Calculated properties

When monoclinic Ag3 Cu2 Ni2 (C2/m, monoclinic) is calculated with EAM (force field), the lowest zone-center optical phonon frequency (negative if imaginary) is 88.73 cm-1.

When LaIrH6 (R-3m) (on the lattice of LaCrH6) is calculated with PBEsol+SOC, the theoretical E$_{g}$ is 2.1 eV.

When monoclinic Hf2 Nb2 Si3 (C2/m, monoclinic) is calculated with DFT (PBEsol), the V/N is 17 Å^3/atom.

We ran vdW-DF-C09 on AuIn3Sb2Te2 (P-4m2) and found that its formation energy per atom is 0.0 eV per atom.